Relaxed structures from a DFT study of Re on Mo's site at the ⟨100⟩ edge dislocation in Mo (Im-3m)

They can include metastable forms and reference structures, such as a clean host or a free molecule. Learned potentials proposed many of the starting structures, and made any amorphous part.

The defect in the dipole's cell (Mo587Re), relaxed in PBEsol with the first 384 atoms held:
588
Lattice="33.1361 0 0 0.0801 30.9729 2.2131 0 0 8.8525" pbc="T T T"
Mo 2.434 0.115 2.214
Mo 15.677 0.063 2.215
Mo 5.752 0.269 2.214
Mo 12.323 0.321 2.215
Mo 9.05 0.395 2.215
Mo 17.471 2.063 2.214
Mo 0.67 2.172 2.214
Mo 3.99 2.324 2.214
Mo 14.122 2.3 2.215
Mo 7.349 2.524 2.214
Mo 10.694 2.629 2.215
Mo 22.416 4.029 2.215
Mo 25.617 4.036 2.215
Mo 19.206 4.133 2.215
Mo 28.83 4.128 2.214
Mo 15.973 4.303 2.215
Mo 32.056 4.253 2.214
Mo 2.166 4.386 2.214
Mo 5.458 4.538 2.214
Mo 12.685 4.525 2.216
Mo 8.857 4.796 2.215
Mo 24.039 6.228 2.215
Mo 20.884 6.273 2.215
Mo 27.196 6.273 2.215
Mo 17.724 6.394 2.215
Mo 30.359 6.372 2.214
Mo 0.39 6.494 2.215
Mo 3.573 6.622 2.215
Mo 11.289 6.626 2.218
Mo 14.548 6.554 2.215
Mo 6.757 6.777 2.215
Mo 19.416 8.543 2.215
Mo 22.511 8.459 2.215
Mo 25.614 8.457 2.215
Mo 28.721 8.528 2.214
Mo 31.82 8.642 2.214
Mo 16.344 8.687 2.215
Mo 1.76 8.773 2.214
Mo 13.34 8.846 2.216
Mo 4.787 8.926 2.214
Mo 7.712 9.121 2.216
Mo 10.466 9.086 2.216
Mo 21.018 10.728 2.215
Mo 24.078 10.677 2.214
Mo 27.144 10.715 2.214
Mo 30.202 10.817 2.214
Mo 17.98 10.856 2.215
Mo 0.104 10.951 2.214
Mo 14.979 11.032 2.215
Mo 3.113 11.105 2.214
Mo 12.019 11.245 2.215
Mo 6.087 11.284 2.215
Mo 9.059 11.44 2.216
Mo 22.566 12.93 2.214
Mo 25.606 12.921 2.214
Mo 19.54 13.039 2.215
Mo 28.644 13.005 2.214
Mo 31.664 13.139 2.214
Mo 16.539 13.212 2.215
Mo 1.531 13.295 2.214
Mo 13.554 13.409 2.215
Mo 4.524 13.46 2.214
Mo 7.526 13.598 2.215
Mo 10.556 13.59 2.215
Mo 18.055 15.391 2.215
Mo 33.128 15.487 2.214
Mo 2.993 15.645 2.214
Mo 15.066 15.583 2.214
Mo 6.005 15.781 2.215
Mo 9.036 15.83 2.215
Mo 12.066 15.757 2.214
Mo 1.456 17.835 2.215
Mo 13.58 17.935 2.214
Mo 4.477 17.969 2.215
Mo 10.555 18.044 2.214
Mo 7.514 18.054 2.215
Mo 2.918 20.157 2.215
Mo 12.102 20.246 2.214
Mo 5.977 20.26 2.215
Mo 9.043 20.297 2.214
Mo 4.4 22.446 2.214
Mo 13.705 22.431 2.213
Mo 7.506 22.517 2.214
Mo 10.61 22.515 2.213
Mo 2.761 24.602 2.214
Mo 5.925 24.702 2.214
Mo 9.081 24.747 2.214
Mo 12.236 24.702 2.214
Mo 4.29 26.847 2.214
Mo 13.915 26.841 2.214
Mo 7.504 26.938 2.214
Mo 10.705 26.945 2.214
Mo 2.599 28.945 2.214
Mo 5.874 29.08 2.214
Mo 12.366 29.101 2.214
Mo 9.124 29.161 2.214
Mo 0.778 0.038 4.427
Mo 4.091 0.192 4.427
Mo 13.983 0.196 4.428
Mo 7.407 0.346 4.428
Mo 10.68 0.395 4.428
Mo 32.161 2.1 4.427
Mo 2.322 2.247 4.427
Mo 15.801 2.174 4.428
Mo 5.661 2.414 4.427
Mo 12.339 2.514 4.428
Mo 9 2.595 4.428
Mo 24.013 4.018 4.428
Mo 20.811 4.069 4.428
Mo 27.222 4.077 4.428
Mo 17.583 4.215 4.428
Mo 30.44 4.188 4.428
Mo 0.538 4.319 4.428
Mo 14.342 4.405 4.428
Mo 3.791 4.456 4.427
Mo 7.144 4.661 4.428
Mo 10.455 4.899 4.429
Mo 22.459 6.238 4.428
Mo 25.615 6.241 4.428
Mo 19.301 6.326 4.428
Mo 28.774 6.317 4.427
Mo 31.938 6.432 4.428
Mo 16.128 6.475 4.428
Mo 1.97 6.557 4.427
Mo 12.932 6.615 4.43
Mo 5.148 6.69 4.428
Mo 8.415 6.878 4.427
Mo 24.06 8.447 4.428
Mo 20.96 8.493 4.428
Mo 27.167 8.486 4.428
Mo 17.872 8.609 4.428
Mo 30.271 8.582 4.427
Mo 0.225 8.705 4.427
Mo 3.281 8.844 4.428
Mo 14.824 8.769 4.429
Mo 11.86 8.926 4.429
Mo 6.259 9.002 4.428
Mo 9.098 9.301 4.43
Mo 22.546 10.692 4.428
Mo 25.611 10.685 4.427
Mo 19.496 10.786 4.428
Mo 28.675 10.76 4.427
Mo 16.474 10.94 4.428
Mo 31.725 10.88 4.427
Mo 1.613 11.026 4.427
Mo 13.495 11.123 4.428
Mo 4.602 11.191 4.428
Mo 7.555 11.398 4.428
Mo 10.557 11.389 4.429
Mo 24.086 12.912 4.427
Mo 21.05 12.973 4.428
Mo 27.127 12.953 4.427
Mo 18.036 13.118 4.428
Mo 30.156 13.068 4.427
Mo 0.031 13.216 4.427
Mo 15.046 13.31 4.428
Mo 3.028 13.378 4.427
Mo 6.022 13.54 4.428
Mo 12.062 13.508 4.428
Mo 9.043 13.622 4.428
Mo 31.628 15.407 4.428
Mo 16.56 15.487 4.427
Mo 1.492 15.567 4.427
Mo 4.498 15.715 4.428
Mo 13.567 15.676 4.427
Mo 7.518 15.821 4.428
Mo 10.553 15.811 4.428
Mo 2.965 17.906 4.428
Mo 15.084 17.856 4.427
Mo 5.994 18.022 4.428
Mo 12.071 18.002 4.427
Mo 9.035 18.062 4.428
Mo 4.446 20.214 4.428
Mo 13.624 20.189 4.427
Mo 7.51 20.289 4.427
Mo 10.575 20.283 4.427
Mo 2.85 22.392 4.428
Mo 5.954 22.488 4.427
Mo 9.06 22.527 4.427
Mo 12.161 22.481 4.427
Mo 13.82 24.648 4.426
Mo 4.346 24.657 4.427
Mo 7.506 24.734 4.427
Mo 10.661 24.736 4.427
Mo 2.68 26.786 4.427
Mo 5.898 26.898 4.427
Mo 12.31 26.905 4.427
Mo 9.107 26.956 4.427
Mo 4.24 29.016 4.427
Mo 14.005 29.014 4.428
Mo 7.503 29.132 4.427
Mo 10.745 29.151 4.428
Mo 2.434 0.115 6.641
Mo 15.677 0.063 6.641
Mo 5.753 0.269 6.64
Mo 12.323 0.321 6.641
Mo 9.05 0.395 6.641
Mo 17.471 2.063 6.641
Mo 0.67 2.172 6.641
Mo 3.99 2.324 6.64
Mo 14.122 2.3 6.641
Mo 7.349 2.524 6.641
Mo 10.694 2.629 6.641
Mo 22.416 4.029 6.641
Mo 25.617 4.036 6.641
Mo 19.206 4.133 6.641
Mo 28.83 4.128 6.641
Mo 15.973 4.303 6.641
Mo 32.056 4.253 6.641
Mo 2.166 4.386 6.641
Mo 5.458 4.538 6.64
Mo 12.685 4.525 6.642
Mo 8.857 4.797 6.641
Mo 24.039 6.228 6.641
Mo 20.884 6.273 6.641
Mo 27.196 6.273 6.641
Mo 17.724 6.394 6.641
Mo 30.359 6.372 6.64
Mo 0.39 6.494 6.641
Mo 3.573 6.622 6.641
Mo 11.289 6.626 6.643
Mo 14.548 6.554 6.642
Mo 6.757 6.777 6.641
Mo 19.416 8.543 6.641
Mo 22.511 8.459 6.641
Mo 25.614 8.457 6.641
Mo 28.721 8.528 6.641
Mo 31.82 8.642 6.64
Mo 16.344 8.687 6.642
Mo 1.76 8.773 6.64
Mo 13.34 8.846 6.643
Mo 4.787 8.926 6.641
Mo 7.712 9.121 6.642
Mo 10.466 9.086 6.643
Mo 21.018 10.728 6.641
Mo 24.078 10.677 6.641
Mo 27.144 10.715 6.64
Mo 30.202 10.817 6.64
Mo 17.98 10.856 6.641
Mo 0.104 10.951 6.64
Mo 14.979 11.032 6.641
Mo 3.113 11.105 6.64
Mo 12.019 11.245 6.641
Mo 6.087 11.284 6.641
Mo 9.059 11.44 6.642
Mo 22.566 12.93 6.641
Mo 25.606 12.921 6.64
Mo 19.54 13.039 6.641
Mo 28.644 13.005 6.64
Mo 31.664 13.139 6.64
Mo 16.539 13.212 6.641
Mo 1.531 13.295 6.64
Mo 13.554 13.409 6.641
Mo 4.524 13.46 6.64
Mo 7.526 13.598 6.641
Mo 10.556 13.59 6.641
Mo 18.055 15.391 6.641
Mo 33.128 15.487 6.64
Mo 2.993 15.645 6.641
Mo 15.066 15.583 6.64
Mo 6.005 15.781 6.641
Mo 9.036 15.83 6.641
Mo 12.066 15.757 6.641
Mo 1.456 17.835 6.641
Mo 13.58 17.935 6.64
Mo 4.477 17.969 6.641
Mo 10.555 18.044 6.64
Mo 7.514 18.054 6.641
Mo 2.918 20.157 6.641
Mo 12.102 20.246 6.64
Mo 5.977 20.26 6.641
Mo 9.043 20.297 6.64
Mo 4.4 22.446 6.641
Mo 13.705 22.431 6.64
Mo 7.506 22.517 6.64
Mo 10.61 22.515 6.64
Mo 2.761 24.602 6.641
Mo 5.925 24.702 6.64
Mo 9.081 24.747 6.64
Mo 12.236 24.702 6.64
Mo 4.29 26.847 6.64
Mo 13.915 26.841 6.64
Mo 7.504 26.938 6.64
Mo 10.705 26.945 6.64
Mo 2.599 28.945 6.64
Mo 5.874 29.08 6.64
Mo 12.366 29.101 6.641
Mo 9.124 29.161 6.64
Mo 0.778 0.038 8.854
Mo 4.091 0.192 8.854
Mo 13.983 0.196 8.854
Mo 7.407 0.346 8.854
Mo 10.68 0.395 8.855
Mo 32.161 2.1 8.854
Mo 2.322 2.247 8.854
Mo 15.801 2.174 8.855
Mo 5.661 2.414 8.854
Mo 12.339 2.514 8.855
Mo 9 2.595 8.855
Mo 24.013 4.018 8.855
Mo 20.811 4.069 8.854
Mo 27.222 4.077 8.854
Mo 17.583 4.215 8.854
Mo 30.44 4.188 8.854
Mo 0.538 4.319 8.854
Mo 14.341 4.405 8.855
Mo 3.791 4.456 8.854
Mo 7.144 4.661 8.855
Mo 10.456 4.897 8.856
Mo 22.459 6.238 8.855
Mo 25.615 6.241 8.855
Mo 19.301 6.326 8.855
Mo 28.774 6.317 8.854
Mo 31.938 6.432 8.855
Mo 16.128 6.475 8.855
Mo 1.97 6.557 8.854
Mo 12.932 6.615 8.857
Mo 5.148 6.69 8.855
Mo 8.415 6.878 8.854
Mo 24.06 8.447 8.855
Mo 20.96 8.493 8.855
Mo 27.167 8.486 8.854
Mo 17.872 8.609 8.855
Mo 30.271 8.582 8.854
Mo 0.225 8.705 8.854
Mo 3.281 8.844 8.854
Mo 14.824 8.769 8.856
Mo 11.86 8.926 8.856
Mo 6.259 9.002 8.855
Mo 9.098 9.301 8.856
Mo 22.546 10.692 8.854
Mo 25.611 10.685 8.854
Mo 19.496 10.786 8.855
Mo 28.675 10.76 8.854
Mo 16.474 10.94 8.855
Mo 31.725 10.88 8.854
Mo 1.613 11.026 8.854
Mo 13.495 11.123 8.855
Mo 4.602 11.192 8.854
Mo 7.555 11.398 8.854
Mo 10.557 11.389 8.855
Mo 24.086 12.912 8.854
Mo 21.05 12.973 8.854
Mo 27.127 12.953 8.854
Mo 18.036 13.118 8.855
Mo 30.156 13.068 8.854
Mo 0.031 13.216 8.854
Mo 15.046 13.31 8.855
Mo 3.028 13.378 8.854
Mo 6.022 13.54 8.855
Mo 12.062 13.508 8.855
Mo 9.043 13.622 8.855
Mo 31.628 15.407 8.854
Mo 16.56 15.487 8.854
Mo 1.492 15.567 8.854
Mo 4.498 15.715 8.855
Mo 13.567 15.676 8.854
Mo 7.518 15.821 8.855
Mo 10.553 15.811 8.854
Mo 2.965 17.906 8.854
Mo 15.084 17.856 8.854
Mo 5.994 18.022 8.855
Mo 12.071 18.002 8.854
Mo 9.035 18.062 8.854
Mo 4.446 20.214 8.854
Mo 13.624 20.189 8.854
Mo 7.51 20.289 8.854
Mo 10.575 20.283 8.854
Mo 2.85 22.392 8.854
Mo 5.954 22.488 8.854
Mo 9.06 22.527 8.854
Mo 12.161 22.481 8.854
Mo 13.82 24.648 8.853
Mo 4.346 24.657 8.854
Mo 7.506 24.734 8.854
Mo 10.661 24.736 8.853
Mo 2.68 26.786 8.854
Mo 5.898 26.898 8.854
Mo 12.31 26.905 8.854
Mo 9.107 26.956 8.854
Mo 4.24 29.016 8.854
Mo 14.005 29.014 8.854
Mo 7.503 29.132 8.854
Mo 10.745 29.151 8.854
Mo 23.995 1.81 2.214
Mo 20.756 1.869 2.214
Mo 27.246 1.896 2.215
Mo 30.522 2.03 2.214
Mo 24.085 15.146 2.214
Mo 21.056 15.218 2.214
Mo 27.114 15.197 2.213
Mo 30.126 15.331 2.214
Mo 22.565 17.386 2.213
Mo 25.593 17.383 2.213
Mo 28.594 17.517 2.214
Mo 19.565 17.562 2.214
Mo 31.588 17.679 2.215
Mo 16.58 17.761 2.214
Mo 24.059 19.545 2.209
Mo 21.095 19.722 2.214
Mo 27.029 19.699 2.214
Mo 18.138 19.941 2.214
Mo 30.004 19.87 2.214
Mo 33.015 20.022 2.215
Mo 15.14 20.118 2.214
Mo 22.638 21.865 2.215
Mo 25.4 21.863 2.209
Mo 28.332 22.05 2.215
Mo 19.772 22.128 2.214
Mo 31.361 22.2 2.215
Mo 1.301 22.331 2.214
Mo 16.773 22.286 2.214
Mo 26.366 24.204 2.202
Mo 21.848 24.347 2.202
Mo 18.571 24.42 2.214
Mo 29.551 24.352 2.215
Mo 32.732 24.478 2.214
Mo 15.397 24.58 2.214
Mo 24.301 26.164 2.213
Mo 20.435 26.442 2.21
Mo 27.681 26.44 2.215
Mo 30.963 26.589 2.215
Mo 1.067 26.721 2.214
Mo 17.145 26.67 2.214
Mo 22.434 28.32 2.203
Mo 25.783 28.456 2.216
Mo 18.997 28.669 2.215
Mo 29.14 28.655 2.215
Mo 32.454 28.803 2.214
Mo 15.65 28.911 2.214
Mo 20.8 30.645 2.215
Mo 24.071 30.57 2.213
Mo 27.37 30.709 2.216
Mo 17.445 30.91 2.215
Mo 30.691 30.862 2.215
Mo 22.375 1.819 4.427
Mo 25.616 1.842 4.428
Mo 19.117 1.958 4.428
Mo 28.881 1.96 4.427
Mo 22.569 15.165 4.427
Mo 25.603 15.156 4.427
Mo 19.554 15.296 4.428
Mo 28.622 15.261 4.427
Mo 24.078 17.358 4.427
Mo 27.096 17.439 4.427
Mo 21.058 17.464 4.427
Mo 30.09 17.598 4.428
Mo 18.074 17.663 4.427
Mo 33.088 17.758 4.428
Mo 22.562 19.584 4.426
Mo 25.561 19.589 4.427
Mo 19.622 19.848 4.427
Mo 28.515 19.786 4.427
Mo 31.506 19.948 4.428
Mo 16.645 20.033 4.427
Mo 1.396 20.093 4.428
Mo 24.013 21.689 4.425
Mo 21.249 22.043 4.426
Mo 26.857 21.985 4.427
Mo 29.84 22.13 4.427
Mo 18.292 22.206 4.426
Mo 32.896 22.268 4.428
Mo 15.247 22.365 4.427
Mo 24.729 24.099 4.427
Mo 27.99 24.285 4.427
Mo 20.196 24.361 4.425
Mo 31.158 24.416 4.428
Mo 1.185 24.541 4.427
Mo 16.993 24.499 4.427
Mo 22.69 26.06 4.426
Mo 25.998 26.315 4.427
Mo 29.34 26.52 4.427
Mo 18.777 26.567 4.427
Mo 32.588 26.655 4.427
Mo 15.537 26.76 4.427
Mo 20.79 28.447 4.426
Mo 24.128 28.368 4.427
Mo 27.467 28.564 4.428
Mo 30.805 28.73 4.428
Mo 17.32 28.799 4.427
Mo 0.962 28.874 4.427
Mo 22.442 30.564 4.427
Mo 25.714 30.629 4.427
Mo 19.141 30.773 4.427
Mo 29.031 30.785 4.428
Mo 32.345 30.938 4.427
Mo 23.995 1.81 6.641
Mo 20.756 1.868 6.641
Mo 27.246 1.896 6.641
Mo 30.522 2.03 6.641
Mo 24.085 15.146 6.64
Mo 21.056 15.218 6.641
Mo 27.114 15.197 6.64
Mo 30.126 15.331 6.64
Mo 22.565 17.386 6.64
Mo 25.593 17.383 6.641
Mo 28.594 17.517 6.641
Mo 19.565 17.562 6.64
Mo 31.588 17.679 6.641
Mo 16.58 17.761 6.64
Mo 24.059 19.545 6.644
Mo 21.095 19.722 6.64
Mo 27.029 19.699 6.64
Mo 18.138 19.941 6.641
Mo 30.004 19.87 6.641
Mo 33.015 20.022 6.641
Mo 15.139 20.118 6.64
Mo 22.638 21.864 6.636
Mo 25.4 21.863 6.644
Mo 28.331 22.05 6.64
Mo 19.772 22.127 6.637
Mo 31.361 22.2 6.641
Mo 1.301 22.331 6.641
Mo 16.773 22.286 6.639
Mo 21.847 24.346 6.649
Mo 18.571 24.42 6.639
Mo 29.551 24.352 6.639
Mo 32.732 24.478 6.64
Mo 15.397 24.58 6.64
Mo 24.301 26.163 6.64
Mo 20.435 26.442 6.642
Mo 27.681 26.44 6.64
Mo 30.963 26.588 6.64
Mo 1.067 26.721 6.641
Mo 17.145 26.67 6.641
Mo 25.783 28.456 6.639
Mo 18.997 28.669 6.639
Mo 29.14 28.655 6.64
Mo 32.454 28.803 6.64
Mo 15.65 28.911 6.641
Mo 20.8 30.644 6.639
Mo 24.071 30.57 6.641
Mo 27.37 30.709 6.639
Mo 17.445 30.91 6.64
Mo 30.69 30.862 6.64
Mo 26.365 24.204 6.651
Mo 22.434 28.32 6.652
Mo 22.375 1.819 8.854
Mo 25.616 1.842 8.854
Mo 19.117 1.958 8.853
Mo 28.881 1.96 8.854
Mo 22.568 15.165 8.853
Mo 25.603 15.157 8.853
Mo 19.554 15.297 8.854
Mo 28.622 15.26 8.853
Mo 24.077 17.359 8.853
Mo 27.095 17.441 8.853
Mo 21.058 17.467 8.853
Mo 30.091 17.597 8.854
Mo 18.074 17.663 8.853
Mo 33.089 17.758 8.854
Mo 22.562 19.589 8.853
Mo 25.555 19.596 8.853
Mo 19.621 19.846 8.853
Mo 28.515 19.784 8.854
Mo 31.506 19.947 8.854
Mo 16.644 20.033 8.853
Mo 1.396 20.093 8.854
Mo 24.01 21.736 8.852
Mo 21.243 22.035 8.852
Mo 26.863 21.976 8.853
Mo 29.839 22.13 8.853
Mo 18.29 22.205 8.853
Mo 32.896 22.267 8.854
Mo 15.247 22.364 8.853
Re 24.772 24.138 8.854
Mo 27.993 24.285 8.853
Mo 20.183 24.359 8.852
Mo 31.156 24.416 8.854
Mo 1.185 24.541 8.853
Mo 16.988 24.498 8.853
Mo 22.767 25.952 8.853
Mo 26.032 26.345 8.853
Mo 29.342 26.521 8.854
Mo 18.771 26.568 8.853
Mo 32.588 26.655 8.853
Mo 15.535 26.76 8.854
Mo 24.13 28.366 8.853
Mo 20.777 28.451 8.853
Mo 27.48 28.573 8.854
Mo 30.806 28.73 8.854
Mo 17.317 28.8 8.853
Mo 0.963 28.875 8.854
Mo 22.442 30.568 8.853
Mo 25.717 30.63 8.854
Mo 19.14 30.774 8.854
Mo 29.035 30.786 8.854
Mo 32.345 30.937 8.854
